DFT results

Compound & Space group & Case & Method & Result \\
\hline
HfZrNb2N4 & C2/m, monoclinic & F substituting for N (F_N) (next to 2 Hf, 3 Nb and 1 Zr), with 4.17% fluorine & hybrid DFT (HSE06) & DOS near E_F (about ±0.4 eV) 0.205 states/eV per atom \\
Fe3Co2Pt3Ni4 & Pm, monoclinic & neutral Ni vacancy (V_Ni) (next to 3 Co, 4 Fe, 3 Ni and 2 Pt), supercell size: 24 atoms & hybrid DFT (HSE06) & DOS near E_F (about ±0.4 eV) 0.280 states/eV per atom; electron spin polarization in an energy window around E_F -26.72 %; max. atomic spin moment m_s 3.518 Bohr magnetons \\
Zr2Co & I4/mcm, tetragonal & Ti substituting for Zr (Ti_Zr), 1 of 16 replaced & r2SCAN+SOC & DOS near E_F (about ±0.4 eV) 1.043 states/eV per atom \\
Ge3Si5C6 & P1, triclinic & S substituting for C (S_C) (site 6 of 6), 1 of 12 replaced & DFT (r2SCAN) & DOS near E_F (about ±0.4 eV) 0.133 states/eV per atom \\
La2AuCu4Si3 & C222 & Sb substituting for Si (4-fold site), 1 in 9 & DFT (PBEsol) & DOS near E_F (about ±0.4 eV) 0.437 states/eV per atom \\
ZrTaSi2C4 & P1, triclinic & - & DFT (r2SCAN) & DOS near E_F (about ±0.4 eV) 0.238 states/eV per atom; mixing energy relative to TaSiC2 and ZrSiC2 in the Cm structure -8.691 meV per atom \\
TaSn2SSe5 & P3m1, trigonal & - & r2SCAN+rVV10 & DOS near E_F (about ±0.4 eV) 0.233 states/eV per atom \\
Ga3AlSb4 & I222, orthorhombic & In substituting for Ga (In_Ga) (site 2 of 2), 1 of 9 replaced & DFT (PBEsol) & DOS near E_F (about ±0.4 eV) 0.391 states/eV per atom \\
Ta3B2 & P4/mbm, tetragonal & - & TASK & DOS near E_F (about ±0.4 eV) 0.243 states/eV per atom \\
CaNi8 & I4/mmm, tetragonal & neutral Ni vacancy (V_Ni) (next to 1 Ca and 11 Ni), supercell size: 27 atoms & DFT (r2SCAN) & DOS near E_F (about ±0.4 eV) 1.059 states/eV per atom; electron spin polarization in an energy window around E_F -70.38 %; cell spin magnetic moment 14.25 Bohr magnetons; max. atomic spin moment m_s 0.754 Bohr magnetons \\
Hf4TaNbSe6Te6 & P1 & - & rev-vdW-DF2 & DOS near E_F (about ±0.4 eV) 0.413 states/eV per atom \\
UCuAs2 & P4/nmm, tetragonal & - & PBEsol+SOC & DOS near E_F (about ±0.4 eV) 1.403 states/eV per atom; max. atomic spin moment m_s 1.585 Bohr magnetons; magnitude of the largest atomic orbital magnetic moment 2.104 Bohr magnetons \\
CaPdIn5 & P4/mmm, tetragonal & neutral interstitial N (N_i), supercell size: 28 atoms & vdW-DF2 & DOS near E_F (about ±0.4 eV) 0.389 states/eV per atom \\
Nb2CSe2 & P-3m1, trigonal & N substituting for C (N_C), with 25% nitrogen & HSE06+D3(BJ) & DOS near E_F (about ±0.4 eV) 0.182 states/eV per atom \\
CaScSe2 & P4/nmm, tetragonal & - & DFT (r2SCAN) & DOS near E_F (about ±0.4 eV) 0.393 states/eV per atom \\
Ba4PdSeI2 & P2/m, monoclinic & neutral Se on the I site (Se_I) (site 1 of 2), supercell size: 32 atoms & DFT (r2SCAN) & DOS near E_F (about ±0.4 eV) 0.641 states/eV per atom \\